Compound & System & Theory & Remark & Result \\
\hline
Al/Rh-terminated RhAl(110) with one Rh atom 0.2 Å below the surface replaced by C & carbon relaxes away from the ideal site & rev-vdW-DF2 & - & z(C) − z(top atoms of clean surface) 0.16 angstrom; displacement Δr of C from its nominal lattice site 1.39 angstrom; nearest-neighbor C–Rh distance 1.94 angstrom; nearest-neighbor C–Al distance 2.05 angstrom; AIM atomic charge q_C -1.67 e; maximum host-atom displacement 0.27 angstrom \\
C_Ir in the outermost atomic layer of Ir(100) & carbon relaxes away from the ideal site & rev-vdW-DF2 & the real surface reconstructs, unlike this one & z(C) − z(top atoms of clean surface) 0.35 angstrom; displacement Δr of C from its nominal lattice site 2.08 angstrom; nearest-neighbor C–Ir distance 1.98 angstrom; AIM atomic charge q_C -0.50 e; maximum host-atom displacement 0.20 angstrom \\